When the band of the bend of SiH bonded to three Si (4 modes per cell) at the reacting site before the step Cl* + H* → HCl(g) (at two bonded surface atoms (Ge-Cl and Ge-H)) on otherwise H-covered Si(110) (1.3 nm² cell) is calculated with DFT (PBEsol) (remark: not checked against measurements; rough, from few k-points), the integrated IR absorption intensity per cell, summed over both in-plane polarisations is 870 km/mol.